CH3OH adsorbed on Mo(110) precovered with 10.7 O per nm², 1.12 nm² cell by rev-vdW-DF2 (remark: the layer has a lower arrangement that the search missed) -> nearest surface Mo distance from adsorbate O 2.37 Å, longest carbon-hydrogen bond length in the adsorbate 1.10 Å, d_C–O of the adsorbed species 1.47 Å, d_O–H of the adsorbed species 0.98 Å